First-principles data

Cu2 Se3 Si1 (#44), lattice fixed to that of Cu$_{2}$SiS$_{3}$; DFT (LDA); density of states N(E) averaged over approximately E$_{F}$ ± 0.2 eV: 0.057 states/eV per atom
B1 Ru3 Zr1 (#221); MS2; density of states N(E) averaged over approximately E$_{F}$ ± 0.2 eV: 0.399 states/eV per atom
tantalum diselenide (#166); LDA+SOC; density of states N(E) averaged over approximately E$_{F}$ ± 0.2 eV: 0.584 states/eV per atom; average band velocity magnitude at E$_{F}$: 4.628 10⁵ m/s
TiRu4Pt (F-43m), on the lattice of TiCo4Pt; DFT (PBEsol); density of states N(E) averaged over approximately E$_{F}$ ± 0.2 eV: 1.133 states/eV per atom
Al1 Cu1 Pt1 (#44); DFT (PBEsol); density of states N(E) averaged over approximately E$_{F}$ ± 0.2 eV: 0.287 states/eV per atom; average band velocity magnitude at E$_{F}$: 9.241 10⁵ m/s; G$_{VRH}$: 66.04 GPa; Young's modulus E in the Hill approximation: 177.4 GPa; intraband plasma frequency ω$_{p}$ (isotropic average): 7.118 eV; (ρλ)_avg over directions: 9.371 10⁻¹⁶ Ω m²
Ga1 Y3 (#221); hybrid DFT (HSE06); density of states N(E) averaged over approximately E$_{F}$ ± 0.2 eV: 0.969 states/eV per atom; average band velocity magnitude at E$_{F}$: 3.646 10⁵ m/s
Mn1 O6 Pd2 Pt1 (#65), (001) plane strained biaxially by -0.75%; DFT (r2SCAN); density of states N(E) averaged over approximately E$_{F}$ ± 0.2 eV: 0.346 states/eV per atom; spin polarization near the Fermi level: 5.29 %; largest on-site spin moment: 4.151 Bohr magnetons; strain energy E$_{s}$: 0.916 meV/atom; direction-averaged in-plane stress σ$_{ip}$ (positive for tension): -1.958 GPa
Hf1 Ir1 Ni1 Pt1 (#47); DFT (LDA); density of states N(E) averaged over approximately E$_{F}$ ± 0.2 eV: 0.769 states/eV per atom; average band velocity magnitude at E$_{F}$: 2.956 10⁵ m/s; largest on-site spin moment: 0.000 Bohr magnetons
manganese disulfide (#166), (0001) plane strained biaxially by +1.2%; optB88-vdW; density of states N(E) averaged over approximately E$_{F}$ ± 0.2 eV: 0.254 states/eV per atom; average band velocity magnitude at E$_{F}$: 1.817 10⁵ m/s; spin polarization near the Fermi level: -21.89 %; largest on-site spin moment: 2.893 Bohr magnetons [experiment: unstrained MnS2 (Pa-3): ordered moment = 5 μB (for Mn, 4.2 K)]
Ag1 Zn3 (#187); HISS (remark: doubtful); density of states N(E) averaged over approximately E$_{F}$ ± 0.2 eV: 0.161 states/eV per atom; average band velocity magnitude at E$_{F}$: 12.44 10⁵ m/s
In2 Ni1 Pd1 (#123); HISS; density of states N(E) averaged over approximately E$_{F}$ ± 0.2 eV: 0.238 states/eV per atom; average band velocity magnitude at E$_{F}$: 12.76 10⁵ m/s; G$_{VRH}$: 48.81 GPa; Young's modulus E in the Hill approximation: 131.1 GPa; C$_{11}$: 219.5 GPa; C$_{12}$: 77.06 GPa
Nb1 S1 Te1 (#156), lattice fixed to that of VSTe; PBEsol+SOC; density of states N(E) averaged over approximately E$_{F}$ ± 0.2 eV: 0.794 states/eV per atom